Computed values

gupeiite (triiron silicide) was studied in LAK, where its formation energy equals 0.0 eV per atom. Measurements on it find a formation enthalpy of -93.72 kJ/mol. full-Heusler Ni2HfSn was studied in rev-vdW-DF2, where its lattice constant a equals 6.241 angstrom. In experiments on it, a = 6.237 Å (AlCu2Mn type, powder). Within MS2, perovskite NaOsO3 is found to have a formation energy of -1.2 eV per atom. AlN (F-43m) was studied in r²SCAN+rVV10, where its TO phonon frequency at Γ equals 667 cm^-1. Measurements on it find a zone-centre TO phonon of 655 cm⁻¹ (zincblende).